First-principles data

Formula & Symmetry & Case & Method & Remark & E$_{form}$ [eV] \\
\hline
Ca$_3$AsClBr$_2$ & #123 & neutral antisite chlorine on the arsenic sublattice, 28-atom cell, μ$_i$ = μ$_i$(pure element) & SCAN+rVV10 & doubtful: it includes the strain energy of another functional's geometry & 1.18 \\